According to r²SCAN, LaNiAgGa2 (P4/nmm) has an absolute value of eQV_zz/h at the nickel nucleus of 3.53 MHz, a highest zero-field quadrupole resonance frequency of the Ni nuclei of 1.77 MHz, a main component Vzz of the EFG tensor at Ag of -2.56 ×10²¹ V/m² and an electric field gradient asymmetry η at the silver nucleus of 0.00. According to r2SCAN+rVV10, K2ZrTeS2 (Cmcm) has an absolute value of eQV_zz/h at the sulfur nucleus of 1.00 MHz and a highest zero-field quadrupole resonance frequency of the S nuclei of 0.505 MHz. At the r²SCAN level, ZnCuLaP2 (P3m1, trigonal) shows an absolute value of eQV_zz/h at the copper nucleus of 12.7 MHz, a highest zero-field quadrupole resonance frequency of the Cu nuclei of 6.34 MHz, a main component Vzz of the EFG tensor at Zn of -0.75 ×10²¹ V/m², an electric field gradient asymmetry η at the zinc nucleus of 0.00, an absolute value of eQV_zz/h at the zinc nucleus of 2.22 MHz and a highest zero-field quadrupole resonance frequency of the Zn nuclei of 0.666 MHz. According to r²SCAN, Al2CuLaSi (I4mm, tetragonal) has an absolute value of eQV_zz/h at the copper nucleus of 3.83 MHz, a highest zero-field quadrupole resonance frequency of the Cu nuclei of 1.91 MHz, a main component Vzz of the EFG tensor at Al of 2.18 ×10²¹ V/m², an electric field gradient asymmetry η at the aluminum nucleus of 0.26, an absolute value of eQV_zz/h at the aluminum nucleus of 7.71 MHz and a highest zero-field quadrupole resonance frequency of the Al nuclei of 2.28 MHz. At the r²SCAN level, Rh5Sc2B2As (P4/mbm, tetragonal) shows an absolute value of eQV_zz/h at the boron nucleus of 0.534 MHz, a highest zero-field quadrupole resonance frequency of the B nuclei of 0.271 MHz, a main component Vzz of the EFG tensor at As of 0.71 ×10²¹ V/m², an electric field gradient asymmetry η at the arsenic nucleus of 0.00, an absolute value of eQV_zz/h at the arsenic nucleus of 5.36 MHz and a highest zero-field quadrupole resonance frequency of the As nuclei of 2.68 MHz. At the r²SCAN level, Hf6GeSb2 (P-62m) shows an absolute value of eQV_zz/h at the antimony nucleus of 29.5 MHz and a highest zero-field quadrupole resonance frequency of the Sb nuclei of 8.86 MHz. At the r²SCAN level, Sr4CaO5 (I4/m) shows an absolute value of eQV_zz/h at the calcium nucleus of 1.75 MHz and a highest zero-field quadrupole resonance frequency of the Ca nuclei of 0.375 MHz. According to r2SCAN+rVV10, Ba2Sc2Sb2P (I4/mmm) has an absolute value of eQV_zz/h at the scandium nucleus of 45.1 MHz, a highest zero-field quadrupole resonance frequency of the Sc nuclei of 9.60 MHz, a main component Vzz of the EFG tensor at Sb of -0.96 ×10²¹ V/m², an electric field gradient asymmetry η at the antimony nucleus of 0.00, an absolute value of eQV_zz/h at the antimony nucleus of 12.6 MHz and a highest zero-field quadrupole resonance frequency of the Sb nuclei of 3.77 MHz. At the r²SCAN level, La2Ru2In (Immm) shows an absolute value of eQV_zz/h at the ruthenium nucleus of 11.0 MHz, a highest zero-field quadrupole resonance frequency of the Ru nuclei of 3.21 MHz, a main component Vzz of the EFG tensor at In of 16.2 ×10²¹ V/m², an electric field gradient asymmetry η at the indium nucleus of 0.49, an absolute value of eQV_zz/h at the indium nucleus of 303 MHz and a highest zero-field quadrupole resonance frequency of the In nuclei of 49.5 MHz. At the r²SCAN level, Sn3CaBa (P42/mmc, tetragonal) shows an absolute value of eQV_zz/h at the calcium nucleus of 2.02 MHz and a highest zero-field quadrupole resonance frequency of the Ca nuclei of 0.433 MHz. At the r²SCAN level, SrAuAl (P4/nmm) shows an absolute value of eQV_zz/h at the aluminum nucleus of 0.516 MHz and a highest zero-field quadrupole resonance frequency of the Al nuclei of 0.155 MHz. At the r²SCAN level, Ga2Cu2Pd (C2/m, monoclinic) shows an absolute value of eQV_zz/h at the copper nucleus of 8.11 MHz, a highest zero-field quadrupole resonance frequency of the Cu nuclei of 4.06 MHz, a main component Vzz of the EFG tensor at Ga of -5.15 ×10²¹ V/m², an electric field gradient asymmetry η at the gallium nucleus of 0.63, an absolute value of eQV_zz/h at the gallium nucleus of 21.3 MHz and a highest zero-field quadrupole resonance frequency of the Ga nuclei of 11.3 MHz. At the r2SCAN+rVV10 level, Cs2Sc2USe6 (C2/m) shows an absolute value of eQV_zz/h at the scandium nucleus of 1.05 MHz and a highest zero-field quadrupole resonance frequency of the Sc nuclei of 0.224 MHz. According to r²SCAN, BaTc(PO4)2 (C2/m) has an absolute value of eQV_zz/h at the technetium nucleus of 14.5 MHz, a highest zero-field quadrupole resonance frequency of the Tc nuclei of 2.42 MHz, a main component Vzz of the EFG tensor at P of -2.70 ×10²¹ V/m² and an electric field gradient asymmetry η at the phosphorus nucleus of 0.06. According to r²SCAN, GaPd2Sr2 (Fdd2, orthorhombic) has an absolute value of eQV_zz/h at the palladium nucleus of 164 MHz, a highest zero-field quadrupole resonance frequency of the Pd nuclei of 45.6 MHz, a main component Vzz of the EFG tensor at Ga of -5.16 ×10²¹ V/m², an electric field gradient asymmetry η at the gallium nucleus of 0.42, an absolute value of eQV_zz/h at the gallium nucleus of 21.3 MHz and a highest zero-field quadrupole resonance frequency of the Ga nuclei of 11.0 MHz. At the r²SCAN level, TcRb2F6 (P-3m1, trigonal) shows an absolute value of eQV_zz/h at the technetium nucleus of 6.04 MHz, a highest zero-field quadrupole resonance frequency of the Tc nuclei of 1.01 MHz, a main component Vzz of the EFG tensor at F of 10.4 ×10²¹ V/m² and an electric field gradient asymmetry η at the fluorine nucleus of 0.08. At the r²SCAN level, AuNiMn2N (P4/mmm, tetragonal) shows an absolute value of eQV_zz/h at the nickel nucleus of 5.46 MHz, a highest zero-field quadrupole resonance frequency of the Ni nuclei of 2.73 MHz, a main component Vzz of the EFG tensor at N of 0.98 ×10²¹ V/m², an electric field gradient asymmetry η at the nitrogen nucleus of 0.00, an absolute value of eQV_zz/h at the nitrogen nucleus of 0.486 MHz and a highest zero-field quadrupole resonance frequency of the N nuclei of 0.364 MHz. At the r2SCAN+rVV10 level, C12H11CuIN3O (P-1, triclinic) shows an absolute value of eQV_zz/h at the oxygen nucleus of 9.52 MHz, a highest zero-field quadrupole resonance frequency of the O nuclei of 2.85 MHz, a main component Vzz of the EFG tensor at I of 31.2 ×10²¹ V/m², an electric field gradient asymmetry η at the iodine nucleus of 0.39, an absolute value of eQV_zz/h at the iodine nucleus of 520 MHz and a highest zero-field quadrupole resonance frequency of the I nuclei of 151 MHz. According to r2SCAN+rVV10, C14H20N2NiO8S2 (P-1, triclinic) has an absolute value of eQV_zz/h at the nickel nucleus of 24.7 MHz, a highest zero-field quadrupole resonance frequency of the Ni nuclei of 12.4 MHz, a main component Vzz of the EFG tensor at S of -21.6 ×10²¹ V/m², an electric field gradient asymmetry η at the sulfur nucleus of 0.85, an absolute value of eQV_zz/h at the sulfur nucleus of 36.2 MHz and a highest zero-field quadrupole resonance frequency of the S nuclei of 20.2 MHz. At the r²SCAN level, PtCoV2 (P4/mmm, tetragonal) shows an absolute value of eQV_zz/h at the cobalt nucleus of 16.6 MHz and a highest zero-field quadrupole resonance frequency of the Co nuclei of 3.56 MHz. At the r²SCAN level, CaIrZnGe2 (I-4m2) shows an absolute value of eQV_zz/h at the zinc nucleus of 4.10 MHz, a highest zero-field quadrupole resonance frequency of the Zn nuclei of 1.23 MHz, a main component Vzz of the EFG tensor at Ge of -5.26 ×10²¹ V/m², an electric field gradient asymmetry η at the germanium nucleus of 0.68, an absolute value of eQV_zz/h at the germanium nucleus of 25.0 MHz and a highest zero-field quadrupole resonance frequency of the Ge nuclei of 4.00 MHz. At the r²SCAN level, PtCoSc2 (P4/mmm, tetragonal) shows an absolute value of eQV_zz/h at the cobalt nucleus of 13.4 MHz and a highest zero-field quadrupole resonance frequency of the Co nuclei of 2.87 MHz. At the r²SCAN level, VGaAl (I4/mmm) shows an absolute value of eQV_zz/h at the gallium nucleus of 22.0 MHz, a highest zero-field quadrupole resonance frequency of the Ga nuclei of 11.0 MHz, a main component Vzz of the EFG tensor at Al of -2.21 ×10²¹ V/m², an electric field gradient asymmetry η at the aluminum nucleus of 0.00, an absolute value of eQV_zz/h at the aluminum nucleus of 7.83 MHz and a highest zero-field quadrupole resonance frequency of the Al nuclei of 2.35 MHz. At the r2SCAN+rVV10 level, NiTa2TeSe4 (Cmcm, orthorhombic) shows an absolute value of eQV_zz/h at the tantalum nucleus of 812 MHz, a highest zero-field quadrupole resonance frequency of the Ta nuclei of 168 MHz, a main component Vzz of the EFG tensor at Te of 19.3 ×10²¹ V/m² and an electric field gradient asymmetry η at the tellurium nucleus of 0.28.